compound	system	theory	remark	upper limit of log10(R_Ru(0001)/R_Al₂O₃) for uptake at 350 °C
bare Ru(0001) vs. a-Al₂O₃ (7.2 OH/nm²)	initial uptake of (1-ethyl-1,4-cyclohexadiene)(ethylbenzene)ruthenium with no inhibitor, p_precursor = 10 Pa	transition-state theory on optB88-vdW//r2SCAN+rVV10 (no better than guessing on published processes)	r2SCAN+rVV10 missed its lab check on sticking probabilities; first steps on ideal surfaces, not a film's selectivity; one patch of a glass that a learned potential made; the limits are for a further step that takes 1 s or no time; the slab has a lower form; this approach missed its lab check on selectivity; uptake on Al2O3 may be too low; uptake on Ru(0001) may be too high	15.6